compound & space group & case & method & remark & calculated max. energy gap near EF [eV] & calculated highest occupied to lowest unoccupied eigenvalue gap [eV] & observed \\
\hline
BiSbSeTe2 & - & Sn substituting for Sb in a sheet, 1 in 4 & PBE & doubtful: the moment doesn't fit the electron count, so bands are partly filled on this k-mesh & 0.334 & 0.000 & - \\
ordered Sc0.5Al0.5N & R-3m & - & PBE & - & 0.770 & 0.770 & - \\
MoPBr & - & sheet & HSE06 & - & 0.847 & 0.847 & - \\
diamond cubic silicon & - & - & HSE06 & - & 1.186 & 1.186 & band gap 1.17 eV (indirect) \\
Ga5AlAs6 & Pm & Sn incorporated on the Ga sublattice (Sn_Ga) (site 4 of 5), 1 in 10 & PBEsol & - & 0.306 & 0.000 & - \\
cesium sodium yttrium fluoride (Cs2NaYF6) & Fm-3m & - & HSE06@PBE & - & 9.008 & 9.008 & - \\
Na2Sr2CS & P-6 & - & PBE & - & 0.292 & 0.036 & - \\
Mg2ZnO3 & P-3m1 & N incorporated on the O sublattice (N_O) (next to 1 Mg and 4 Zn), 4.17% N & PBEsol & - & 1.711 & 0.000 & - \\
Pb7S6Se & R-3m & Br incorporated on the S sublattice (Br_S) (site 2 of 3), 5.56% Br & r2SCAN & - & 0.699 & 0.000 & - \\
Sn2GeSiO8 & Cmm2 & - & PBE0@PBE & - & 4.058 & 4.058 & - \\
Mg2CdZn2O5 & R3m & neutral Cd on the Zn site (Cd_Zn) (site 1 of 2), 30-atom cell & LDA & - & 0.802 & 0.802 & - \\
SnPtTeSSe2 & - & neutral Se on the Pt site (Se_Pt) in a sheet, 36-atom cell & PBE & - & 1.097 & 1.097 & - \\